First-principles data

Calculations on a Zn atom (bonded to 4 O and 1 H; to 6 O without the defect; 1.80 Å from the defect) at interstitial H (charge -1; as H on metal; nearest metals Ga at 1.8 Å, Zn at 1.8 Å, Zn at 2.0 Å, Ga at 2.7 Å and In at 3.5 Å) in a-InGaZnO₄ (cooling rate 270 K/ps) with HSE06 on r²SCAN geometries (remark: such values missed their lab check; a learned potential made the glass; usually not the lowest form at this charge) yield a ⁶⁷Zn quadrupolar coupling constant C_Q of 20.9 MHz.

Calculations on a Zn atom (with a share of the trapped electrons; neighbours O at 1.97, 2.01 and 2.03 Å; nearest metal In at 2.56 Å; 4.76 Å from the defect) at interstitial H (charge -1; as a hydroxyl; nearest metals In at 2.2 Å, Zn at 2.4 Å, Zn at 2.5 Å, In at 2.5 Å and In at 2.9 Å) in a-In–Ga–Zn–O with cation ratio In:Ga:Zn = 5:1:6 with HSE06 on r²SCAN geometries (remark: such values missed their lab check; a learned potential made the glass; metals trap two of the electrons, and in HSE06 such forms are almost never as stable as charge +1; includes a lasting rearrangement of the glass) yield a ⁶⁷Zn quadrupolar coupling constant C_Q of 16.9 MHz and a ηQ of 0.73.

With HSE06 on r²SCAN geometries, we obtain for a Zn atom (bonded to 4 O; 3.55 Å from the defect) at interstitial H (charge -1; as a hydroxyl; nearest metals In at 2.4 Å, Zn at 2.5 Å, In at 2.6 Å, Zn at 2.6 Å and Ga at 3.5 Å) in amorphous In-Ga-Zn oxide (In:Ga:Zn = 1:1:4) (remark: such values missed their lab check; a learned potential made the glass; it may ionize in a larger cell; metals trap two of the electrons, and in HSE06 such forms are almost never as stable as charge +1) a ⁶⁷Zn quadrupolar coupling constant C_Q of 11.1 MHz.

Calculations on a Zn atom (bonded to 4 O at 1.96 to 2.10 Å) in amorphous Ga-Zn oxide (Ga:Zn = 1:1) (defect-free, quenched sample 2) with LAK on r²SCAN geometries (remark: such values missed their lab check; a learned potential made the glass) yield a ⁶⁷Zn quadrupolar coupling constant C_Q of 16.2 MHz.

With LAK on r²SCAN geometries, we obtain for a Zn atom (bonded to 4 O; 3.17 Å from the defect) at interstitial H (charge +1; as a hydroxyl; nearest metals Zn at 2.4 Å, In at 2.5 Å, Zn at 2.6 Å, In at 2.7 Å and Ga at 3.0 Å) in amorphous In-Ga-Zn oxide (In:Ga:Zn = 4:2:3) (remark: such values missed their lab check; a learned potential made the glass) a ⁶⁷Zn quadrupolar coupling constant C_Q of -14.2 MHz.

Calculations on a Zn atom (bonded to 5 O; to 4 O without the defect; 3.77 Å from the defect) at an O vacancy (charge 0; the missing O was bonded to 2 In and 2 Zn; nearest metals Zn at 1.6 Å, In at 1.7 Å, In at 2.4 Å, Zn at 2.4 Å and Zn at 3.7 Å) in amorphous In-Ga-Zn oxide (In:Ga:Zn = 2:1:3) with DFT (r2SCAN) (remark: such values missed their lab check; a learned potential made the glass) yield a ⁶⁷Zn quadrupolar coupling constant C_Q of -17.0 MHz and a ηQ of 0.16.

With HSE06 on r²SCAN geometries, we obtain for a Zn atom (bonded to 4 O; 2.42 Å from the defect) at interstitial H (charge -1; as a hydroxyl; nearest metals Zn at 2.4 Å, Ga at 2.6 Å, Ga at 2.7 Å, Zn at 3.0 Å and Ga at 3.0 Å) in a-In–Ga–Zn–O with cation ratio In:Ga:Zn = 1:1:2 (remark: such values missed their lab check; a learned potential made the glass; metals trap two of the electrons, and in HSE06 such forms are almost never as stable as charge +1) a ⁶⁷Zn quadrupolar coupling constant C_Q of 47.5 MHz.

Calculations on a Zn atom (bonded to 5 O; 3.81 Å from the defect) at an O vacancy holding one H (charge +1; as H on metal; the missing O was bonded to 1 In, 1 Ga and 2 Zn; nearest metals Ga at 1.9 Å, Zn at 2.0 Å, Zn at 2.4 Å, In at 2.8 Å and Zn at 3.6 Å) in a-In–Ga–Zn–O with cation ratio In:Ga:Zn = 1:3:6 with HSE06 on r²SCAN geometries (remark: such values missed their lab check; a learned potential made the glass; the sign means little, as η is near 1) yield a ⁶⁷Zn quadrupolar coupling constant C_Q of 8.4 MHz.

Calculations on a Zn atom (bonded to 4 O at 1.92 to 2.10 Å) in amorphous In-Ga-Zn oxide (In:Ga:Zn = 2:1:1) (defect-free, quenched sample 1) with LAK on r²SCAN geometries (remark: such values missed their lab check; a learned potential made the glass) yield a ⁶⁷Zn quadrupolar coupling constant C_Q of -24.1 MHz.

Calculations on a Zn atom (bonded to 4 O; 2.49 Å from the defect) at interstitial H (charge +1; as a hydroxyl; nearest metals Zn at 2.5 Å, Zn at 2.5 Å, Zn at 2.5 Å, Zn at 2.6 Å and Zn at 2.7 Å) in amorphous In-Zn-O with In:Zn = 1:3 with LAK on r²SCAN geometries (remark: such values missed their lab check; a learned potential made the glass) yield a ⁶⁷Zn quadrupolar coupling constant C_Q of -23.2 MHz.

With DFT (r2SCAN), we obtain for a Zn atom (bonded to 4 O; 3.86 Å from the defect) at an O vacancy holding one H (charge +1; as H on metal; the missing O was bonded to 4 In; nearest metals In at 2.0 Å, In at 2.3 Å, In at 2.4 Å, In at 2.4 Å and In at 3.4 Å) in a-In–Ga–Zn–O with cation ratio In:Ga:Zn = 3:1:2 (remark: such values missed their lab check; a learned potential made the glass; the structure isn't a minimum in HSE06; includes a lasting rearrangement of the glass) a ⁶⁷Zn quadrupolar coupling constant C_Q of -26.3 MHz and a ηQ of 0.38.

With HSE06 on r²SCAN geometries, we obtain for a Zn atom (bonded to 4 O; 3.74 Å from the defect) at an O vacancy holding two H (charge 0; as two H on metals; the missing O was bonded to 3 In and 1 Ga; nearest metals Ga at 1.9 Å, In at 2.3 Å, In at 2.3 Å, In at 2.4 Å and In at 3.5 Å) in a-In–Ga–Zn–O with cation ratio In:Ga:Zn = 5:1:3 (remark: such values missed their lab check; a learned potential made the glass; the sign means little, as η is near 1) a ⁶⁷Zn quadrupolar coupling constant C_Q of 16.0 MHz.